First-principles data

Pa₄AmO₁₀ (R3̄m); DFT-r2SCAN; density of states at the Fermi level with spin-orbit coupling: 0.78 per eV per atom
Ca₂Ir₂ZnGe₃ (Cm); DFT-r2SCAN; density of states at the Fermi level with spin-orbit coupling: 0.41 per eV per atom